Computed values

Within LAK on r2SCAN geometries, an In atom (neighbours O at 2.14, 2.17, 2.17, 2.22 and 2.52 Å; H at 1.83 Å; nearest metal Zn at 2.99 Å; 1.83 Å from the defect) at an O vacancy holding one H (charge -1; as H on metal; the missing O was bonded to 3 In; nearest metals In at 2.0 Å, In at 2.2 Å, In at 2.3 Å, Ga at 3.2 Å and Zn at 3.6 Å) in underdense amorphous InGaZnO4 of density 4.75 g/cm³ (remark: such values missed their lab check, which had only other elements; a learned potential made the glass; it may ionize in a larger cell; metals trap two of the electrons, and in HSE06 such forms are almost never as stable as charge +1) is found to have a ¹¹⁵In quadrupolar coupling constant C_Q of 86 MHz and an asymmetry η_Q of the quadrupole coupling tensor of 0.45.